| Formula | Symmetry | Theory | Ratio of bulk to shear moduli (K/G) | Longitudinal sound velocity v_L [km/s] | S-wave velocity V_S [km/s] | Mean sound speed [km/s] | θ_D [K] | Glass limit of κ_lat [W/(m·K)] |
|---|---|---|---|---|---|---|---|---|
| C2H6MnO6 | #14 | r²SCAN+U+rVV10 | 2.25 | 4.37 | 2.31 | 2.58 | 360 | 1.1 |